BeCd4Te5 (100) (Imm2), film 8.9 angstroms in thickness | mBEEF | theoretical smallest direct gap: 2.006 eV
ordered YPt2In0.5Al0.5 (10-10) (P-3m1), film 3.8 angstroms in thickness | r2SCAN | work function: 3.61 eV
PbMn2Br6 (C2/m) | r²SCAN+rVV10 (remark: doubtful: it includes the strain energy of another functional's geometry) | energy of formation: -1.35 eV/atom
RbLiCrO4 (P31c), neutral Cr vacancy, 42-atom cell | PBEsol | net spin moment of the cell: 6 μB | largest spin moment on one atom: 1.389 μB
ordered ZnSe0.2Te0.8 (100) (I-4m2), film 4.2 angstroms in thickness | vdW-DF2 | ionization energy: 5.59 eV
TaNiGa (P-6m2) | optPBE-vdW | density of states within about 0.2 eV of the Fermi level: 0.758 states/eV per atom | mean Fermi velocity: 2.885 10⁵ m/s
Y5S6 (C2/m), neutral H interstitial, 33-atom cell | LDA | density of states within about 0.4 eV of the Fermi level: 0.323 states/eV per atom
Hf4Te3Se (C2) | PBEsol | energy of mixing from HfSe and HfTe in the I41md structure: 37.84 meV/atom
ordered In0.25Ga0.75S (R3m), substitutional tin on the gallium site (Sn_Ga) (site 1 of 3), 1 of 12 replaced | LDA (remark: doubtful: it includes the strain energy of another functional's geometry) | substitution energy: 1.72 eV
VPd2Ag (110) (P4/mmm), film 3.9 angstroms in thickness | PBEsol | work function: 4.70 eV
ScAgTe2 (R3m) | PBEsol | theoretical gap between filled and empty levels: 0.116 eV
GeSi4C2 (Cm), neutral native germanium interstitial (Ge_i), 42-atom simulation cell | HSE06 | density of states within about 0.4 eV of the Fermi level: 0.118 states/eV per atom
ordered MgHf0.5Zr0.5RhGa (P-4m2) | rSCAN | density of states within about 0.4 eV of the Fermi level: 0.421 states/eV per atom
TiTa2NbC4 (P4/mmm), neutral titanium-on-tantalum antisite (Ti_Ta), 32-atom simulation cell | r2SCAN | mean outward shift of the defect site's first shell of neighbours: -0.010 Å | largest shift of a host atom: 0.024 Å
Ta3B2 (P4/mbm), substitutional chlorine on the boron site (Cl_B), 1 of 12 replaced | PET-MAD-S 1.6 (machine-learned potential) | substitution energy: 3.64 eV
Sr2PtAl (R3m) | PBEsol | density of states within about 0.4 eV of the Fermi level: 0.825 states/eV per atom
K2TiO3 (Cmcm), substitutional hafnium on the titanium site (Hf_Ti), 1 of 6 replaced | HSE06 | lattice constant a: 10.16 Å | lattice constant b: 6.988 Å | lattice constant c: 5.516 Å | mean distance from the doped site to its 5 nearest neighbours: 2.021 Å | change in volume per atom: 2.182 %
TiSi2 (P3_212), substitutional bismuth on the titanium site (Bi_Ti), 1 of 9 replaced | PBEsol | substitution energy: 5.07 eV
W2MoGe2Si4 (I4mm) | r2SCAN | lattice constant a: 3.246 Å | lattice constant c: 23.81 Å
Ti4CuAl3 (P4/mmm), substitutional germanium on the aluminum site (Ge_Al) (site 2 of 2), 1 of 12 replaced | PBEsol | substitution energy: -0.36 eV
LiLaGe2 (Pnma) | PBEsol | density of states within about 0.4 eV of the Fermi level: 0.293 states/eV per atom
Au7Ag5 (C2/m), substitutional zinc on the silver site (Zn_Ag) (next to 5 Ag and 7 Au), 1 of 15 replaced | r²SCAN+rVV10+SOC (remark: doubtful) | density of states within about 0.4 eV of the Fermi level: 0.242 states/eV per atom
La4Pd2Sn5 (110) (C2/m), film 8.6 angstroms in thickness | r²SCAN+SOC | density of states within about 0.2 eV of the Fermi level: 0.583 states/eV per atom
TiSe, (11-20) film, thickness of about 8 Å, with substitution of the outermost Se by S | HSE06 | theoretical band gap: 0.00 eV
Tl2ReCl2Br4 (C2/m), (110) surface, 5.7 Å film | PET-OMat-S (machine-learned potential) (remark: not the ground state) | surface energy: 0.02 J/m2
ordered TiTa0.25Nb0.75Te (I4mm) | r²SCAN+D3(BJ) | theoretical band gap: 0.00 eV
InSnSe3 (P-1), neutral selenium vacancy (V_Se) (next to 2 In and 1 Sn), 30-atom simulation cell | HISS (remark: doubtful: the average over energy may be far from the value at the Fermi level itself, and can even change the other way) | density of states within about 0.4 eV of the Fermi level: 0.089 states/eV per atom
Ag7Zn2Ga2 (Imm2), (010) surface, 17.6 Å film | BLYP | work function: 3.83 eV
Zr4N5 (C2/m) | HSE06 | theoretical band gap: 0.00 eV
gupeiite (Fe3Si), substitutional iridium on the silicon site (Ir_Si), 1 of 8 replaced | PBEsol | density of states within about 0.4 eV of the Fermi level: 0.934 states/eV per atom | spin polarisation near the Fermi level: 8.99 % | net spin moment of the cell: 42.13 μB | largest spin moment on one atom: 2.524 μB
YScRu3Ni (R3m) | PBEsol | density of states within about 0.4 eV of the Fermi level: 0.858 states/eV per atom | energy of mixing from Sc2Ru3Ni and Y2Ru3Ni in the R-3m structure: 10.32 meV/atom
Mg2Cd4SeTe5 (Pmm2), neutral Cd vacancy (site 3 of 4), 24-atom cell | LDA (remark: doubtful: the moment doesn't fit the electron count, so bands are partly filled on this k-mesh) | net spin moment of the cell: 0.612 μB | largest spin moment on one atom: 0.164 μB